With transition-state theory on optB88-vdW//r2SCAN+rVV10 (no better than guessing on published processes), we obtain for the initial uptake of tricarbonyl(trimethylenemethane)ruthenium after the inhibitor ethanol (100 Pa; a layer with a one-molecule gap in each cell wherever it stays) on native copper oxide, modeled as Cu2O(100) with 5.6 bridging OH groups per nm², versus amorphous SiO2 with 4.1 OH groups per nm² (precursor at 10 Pa) (remark: r2SCAN+rVV10 missed its lab check on sticking probabilities; first steps on ideal surfaces, not a film's selectivity; one patch of a glass that a learned potential made; the limits are for a further step that takes 1 s or no time; the reference surface relaxed to a lower form; the slab has a lower form; this approach missed its lab check on selectivity; uptake on oxidised Cu may be too low) a lower bound on log10 of the oxidized Cu:SiO2 uptake-rate ratio at 150 °C of -22.3, a lower bound on log10 of the oxidized Cu:SiO2 uptake-rate ratio at 250 °C of -18.7, a lower bound on log10 of the oxidized Cu:SiO2 uptake-rate ratio at 350 °C of -15.6, an upper end of the estimated range of log10 of the oxidized Cu to SiO2 uptake rate ratio at 150 °C of -16.8, an upper end of the estimated range of log10 of the oxidized Cu to SiO2 uptake rate ratio at 250 °C of -11.3 and an upper end of the estimated range of log10 of the oxidized Cu to SiO2 uptake rate ratio at 350 °C of -7.3.